Simulation summary

* tetragonal SrC2: BEEF-vdW lattice constant a 4.151 Å, c 6.837 Å; vs measured: a = 4.1, c = 6.68 Å (C11, CaC2 type)